free-standing (001) slab of polar orthorhombic (Pca21) Hf₀.₅Zr₀.₅O₂ with 6 cation layers, polar axis: c, ordering: alternate Hf and Zr planes, adsorbates per 26 Å²: 1 OH⁻ on positive face, 1 H⁺ on negative face by r2SCAN+rVV10 (remark: not checked against measurements; rough, as the bare film leaves this phase) → formation energy per pair of surface charges from the clean film and H₂O (negative when energetically favoured) -1.014 eV